First-principles data

According to r2SCAN+rVV10, orthorhombic Y2AlO4Cl in Pbcm, no. 57 has a compression modulus of 124 GPa.